DFT results

## Ca<sub>2</sub>Ni<sub>4</sub>AgSb<sub>3</sub> (P-4m2, #115)
DFT-r2SCAN results
E<sub>f</sub>: -0.47 eV atom⁻¹

## Cs2Rb2AuBr2Cl (P2/m)
rSCAN results
remark: doubtful: it includes the strain energy of another functional's geometry
E<sub>f</sub>: -1.62 eV atom⁻¹

## WV2O6 (C2), spins ferromagnetic
DFT-PBEsol results
E<sub>f</sub>: -2.06 eV atom⁻¹

## ordered MgW<sub>0.5</sub>Mo<sub>0.5</sub> (P4mm, #99)
SCAN results
remark: doubtful: it includes the strain energy of another functional's geometry
E<sub>f</sub>: 0.27 eV atom⁻¹

## MnCo<sub>2</sub>Pb (Fm-3m, #225)
DFT-PBEsol results
E<sub>f</sub>: 0.24 eV atom⁻¹

## HfPdMn (I4mm, #107)
DFT-PBEsol results
E<sub>f</sub>: -0.28 eV atom⁻¹

## V2SiN2S2 (P-6m2)
LAK results
E<sub>f</sub>: -0.90 eV atom⁻¹

## CrCdO<sub>6</sub>I (P-31m, #162)
DFT-r2SCAN results
remark: doubtful
E<sub>f</sub>: -0.94 eV atom⁻¹

## HfPdAuAl (F-43m, #216)
MS-PBEl results
E<sub>f</sub>: -0.77 eV atom⁻¹

## Cu<sub>2</sub>ZnPbS<sub>4</sub> (Ama2, #40)
DFT-r2SCAN results
E<sub>f</sub>: -0.43 eV atom⁻¹

## CaPbCu<sub>4</sub>O<sub>6</sub> (P2<sub>1</sub>/m, #11)
DFT-r2SCAN results
E<sub>f</sub>: -1.16 eV atom⁻¹

## CaCo<sub>2</sub>Sn<sub>2</sub> (I4/mmm, #139)
LAK results
remark: doubtful: it includes the strain energy of another functional's geometry
E<sub>f</sub>: 0.14 eV atom⁻¹

## hexagonal triuranium octoxide, initial space group P-62m
DFT-r2SCAN results
E<sub>f</sub>: -3.43 eV atom⁻¹
experimental value: U3O8 (Amm2): formation enthalpy = -3535 kJ/mol (298 K)

## TiNbCo<sub>5</sub>Al (Pmm2, #25)
DFT-r2SCAN results
E<sub>f</sub>: -0.18 eV atom⁻¹

## YSc<sub>2</sub>InAs (P4/mmm, #123)
SevenNet-0 (machine-learned potential) results
E<sub>f</sub>: -0.49 eV atom⁻¹

## LaNiGe (P63/mmc)
DFT-r2SCAN results
E<sub>f</sub>: -0.77 eV atom⁻¹